When an ordered alloy with N substituting for 1 of 8 As atoms in gallium(III) arsenide (F-43m) (neutral Ga8As7N supercell, space group F-43m, uniaxial tension along [111], all other stress components relaxed) is calculated with DFT-r2SCAN (remark: the structure may change to another form before the highest stress), the true tensile stress at 20.3% strain is 10.4 GPa and the true tensile stress at 21.6% strain is 9.98 GPa.
When orthorhombic hafnium disilicide (Cmcm) (C49 structure, axes c < a < b, in tension along [001], other stresses relaxed) is calculated with RPBE (remark: past the first instability in r2SCAN), the true tensile stress at 12.5% strain is 16.9 GPa, the true tensile stress at 15% strain is 19.3 GPa, the true tensile stress at 17.5% strain is 21.3 GPa, the true tensile stress at 20% strain is 22.6 GPa, the true tensile stress at 22.5% strain is 23.4 GPa and the true tensile stress at 23.8% strain is 23.4 GPa.
We ran RPBE on an ordered alloy with Si substituting for 1 of 16 W atoms in wolfram (Im-3m) (W15Si (Pm-3m), neutral cell, [100] uniaxial tension with lateral and shear stresses relaxed) and found that its true tensile stress at 13.6% strain is 22.5 GPa, its true tensile stress at 15% strain is 22.3 GPa and its true tensile stress at 17.5% strain is 20.6 GPa.
When cubic hafnium monocarbide (Fm-3m) (under [111] uniaxial tensile stress) is calculated with DFT-PBEsol, the true tensile stress at 1% strain is 4.22 GPa, the true tensile stress at 2.5% strain is 10.6 GPa, the true tensile stress at 5% strain is 21.0 GPa, the true tensile stress at 7.5% strain is 31.0 GPa, the true tensile stress at 10% strain is 40.3 GPa and the true tensile stress at 12.5% strain is 48.9 GPa.
When hexagonal tungsten monocarbide (P-6m2) (WC-type, uniaxial strain perpendicular to (11-20), lateral lattice parameters fixed) is calculated with DFT-PBEsol, the true tensile stress at 18% strain is 71.6 GPa, the true tensile stress at 21% strain is 75.5 GPa, the true tensile stress at 24% strain is 77.9 GPa, the true tensile stress at 27% strain is 78.9 GPa, the true tensile stress at 30% strain is 78.8 GPa and the true tensile stress at 33% strain is 77.9 GPa.
We ran DFT-PBEsol on IrAl3 (P63/mmc) (Na3As-type structure, in tension along [10-10], other stresses relaxed) and found that its true tensile stress at 1% strain is 0.89 GPa, its true tensile stress at 2.5% strain is 2.32 GPa, its true tensile stress at 5% strain is 4.13 GPa, its true tensile stress at 7.5% strain is 5.90 GPa, its true tensile stress at 8.8% strain is 7.00 GPa and its true tensile stress at 10% strain is 8.15 GPa.
When hexagonal cadmium(II) selenide (P63mc) (wurtzite, uniaxial tension along [2-1-10], all other stress components relaxed) is calculated with DFT-r2SCAN, the true tensile stress at 23.1% strain is 4.97 GPa.
When hexagonal chromium disilicide (P6222) (C40-type structure, tensile axis [2-1-10], uniaxial stress state) is calculated with RPBE, the true tensile stress at 1% strain is 3.46 GPa, the true tensile stress at 2.5% strain is 8.17 GPa, the true tensile stress at 5% strain is 14.8 GPa, the true tensile stress at 7.5% strain is 20.0 GPa, the true tensile stress at 10% strain is 24.0 GPa and the true tensile stress at 12.5% strain is 26.9 GPa.